Compound  Symmetry  Case  Functional  Remark  Result  experiment
Al5P3As2  Cm  (010) slab, 5.9 Å thick layer  WC  -  EA 5.03 eV  -
TaOCl2Br  C2/m  Se dopant on a Cl site (SeCl) (2-fold site), 1 in every 12 substituted  r2SCAN+D3(BJ)  -  substitutional energy 2.51 eV  -
ScIn2CrS6  R3  -  DFT (PBEsol)  -  largest atomic spin magnetic moment 2.651 μ_B  -
Pd13Au3  Amm2  Fe dopant on a Pd site (FePd) (site 1 of 7), 1 in every 26 substituted  HSE06 hybrid DFT  -  density of electronic states g(E) within roughly 0.4 eV on either side of the Fermi level 0.561 states/eV per atom; spin polarization ratio near the Fermi energy -56.53 %; largest atomic spin magnetic moment 3.890 μ_B  -
SrRh4Si3  P4/mmm  neutral native Sr interstitial (Sr(i)), 32 atoms per supercell  r2SCAN+rVV10+SOC  -  density of electronic states g(E) within roughly 0.4 eV on either side of the Fermi level 0.394 states/eV per atom  -
AlInGa3P5  Cm  -  HSE06 hybrid DFT  -  mean bond length at the In site for 4-fold coordination 2.517 Å; mean bond length at the Al site for 4-fold coordination 2.377 Å  -
Ba5Se2S2Te  Immm  -  DFT (PBEsol)  -  ΔE_mix vs. Immm Ba5Se4Te and Immm Ba5S4Te 8.635 meV per atom; hole effective mass (harmonic mean over directions) 0.506 m_e  -
Ba2CN2BrI  Cm  neutral missing Br atom (VBr), 28 atoms per supercell  DD-r2SCANH  -  computed maximum gap around the Fermi energy 3.898 eV; computed energy of the lowest unoccupied state relative to the highest occupied state 1.772 eV; net magnetic moment of the simulation cell (spin only) 1 μ_B; largest atomic spin magnetic moment 0.017 μ_B  -
Ag2CuVTe4  P-42m  Cd dopant on a Cu site (Cd(Cu)), 1 in every 4 substituted  DFT (PBEsol)  -  substitutional energy 0.42 eV  -
RbBrF2  R-3m  (11-20) slab, 4.6 Å thick layer  DFT (PBEsol)  -  EA 3.13 eV  -
Li3SmBi2  P-3m1  (10-10) slab, 4.1 Å thick layer  DFT (PBEsol)  doubtful  density of electronic states g(E) within roughly 0.2 eV on either side of the Fermi level 1.898 states/eV per atom  -
alpha-vanadium pentoxide  -  Mn dopant on a vanadium site (Mn(V)), doped with 25% manganese  r2SCAN meta-GGA  -  net magnetic moment of the simulation cell (spin only) 2 μ_B  -
AuSnAs  P3m1  -  r2SCAN meta-GGA  -  a-axis lattice constant 3.952 Å; c lattice constant 4.816 Å  -
CsRbNa4Ag6P4  P2/m  -  MS-PBEl  doubtful: it includes the strain energy of another functional's geometry  ΔE_mix vs. R-3m RbNa2Ag3P2 and R-3m CsNa2Ag3P2 1.151 meV per atom  -
KAgSe  P4/nmm  (100) surface, 4.4 Å film  r2SCAN+D3(BJ)-ATM  -  specific surface energy 0.47 J/m2  -
Sc2AsS  R-3m  (11-20) slab, 13.1 Å thick layer  r2SCAN meta-GGA  -  specific surface energy 1.28 J/m2  -
NiVO4  Imma  Mo dopant on a vanadium site (Mo(V)), 1 in every 6 substituted  r2SCAN meta-GGA  -  a-axis lattice constant 5.758 Å; b 6.130 Å; c lattice constant 6.753 Å; average distance from the dopant site to its 6 nearest neighbors 1.937 Å; lattice volume change on a per-atom basis 1.695 %  -
Hf2FeIr2CoGa2  P-4m2  Al substituting for Ga, 25% Al  OFR2  -  density of electronic states g(E) within roughly 0.4 eV on either side of the Fermi level 0.288 states/eV per atom; spin polarization ratio near the Fermi energy 23.05 %; net magnetic moment of the simulation cell (spin only) 1.935 μ_B; largest atomic spin magnetic moment 1.138 μ_B  -
SrMgGaGe2  I-4m2  -  PET-MAD-S 1.6 (machine-learned potential)  -  GH 22.97 GPa; E_VRH 59.84 GPa; single-crystal elastic constant C11 90.98 GPa; single-crystal elastic constant C12 21.38 GPa; single-crystal elastic constant C13 35.28 GPa; single-crystal elastic constant C33 89.47 GPa  -
Hf8Al4CN3  P-3m1  neutral Hf vacancy (site 4 of 4), 48-atom cell  r2SCAN meta-GGA  -  average outward breathing displacement of the defect's nearest neighbours 0.095 Å; displacement d_max of the most displaced host atom 0.108 Å  -
MoNi2Si2  P4/mbm  (100) slab, 10.1 Å thick layer  r2SCAN meta-GGA  -  specific surface energy 2.39 J/m2  -
Pt8Te3Se5  Cm  -  r2SCAN+D3(BJ)  -  atomic volume 20.8 A^3/atom  -
CoNiCu2  P-6m2  -  r2SCAN meta-GGA  -  enthalpy of formation 0.09 eV/atom  -
Li4SSe  P4/mmm  N substituting for S, 1 in 4  r2SCAN meta-GGA  -  substitutional energy 4.91 eV  -
Nb2O5 (niobium pentoxide)  P21/m  -  DFT-LDA  doubtful: it includes the strain energy of another functional's geometry  enthalpy of formation -2.97 eV/atom  Nb2O5 (phase not stated): formation enthalpy = -1940 kJ/mol, or -2.87 eV/atom (298 K)
SrAg2GaSi  I4mm  (100) slab, 4.4 Å thick layer  PET-OMat-S (machine-learned potential)  -  specific surface energy 0.73 J/m2  -
beta-PbO2  P42/mnm  H substituting for O, 1 in 16  HSE06 hybrid DFT  -  computed maximum gap around the Fermi energy 0.744 eV; computed energy of the lowest unoccupied state relative to the highest occupied state 0.000 eV  undoped PbO2 (β, P42/mnm): optical gap = 1.7 eV
Cu2CdGeTe4  I-42m  Bi dopant on a Te site (BiTe), doped with 12.5% bismuth  r2SCAN meta-GGA  -  a-axis lattice constant 6.170 Å; c lattice constant 12.14 Å; average distance from the dopant site to its 4 nearest neighbors 2.705 Å; lattice volume change on a per-atom basis 0.780 %  -
LaYSc6  P-6m2  -  PET-OMat-S (machine-learned potential)  -  GH 20.93 GPa; E_VRH 54.03 GPa; single-crystal elastic constant C11 67.25 GPa; single-crystal elastic constant C12 33.14 GPa; single-crystal elastic constant C13 25.70 GPa; single-crystal elastic constant C33 83.55 GPa  -
Ta2NbMo5  I4/mmm  (100) slab, 11.2 Å thick layer  r2SCAN+SOC  -  computed VBM–CBM gap 0.00 eV  -
Hg2SSe  I-42d  -  Stillinger-Weber (force field)  -  K0 59 GPa  -
Pd5Ag2  C2/c  (001) surface, 7.1 Å film  PET-OMat-S (machine-learned potential)  -  specific surface energy 1.41 J/m2  -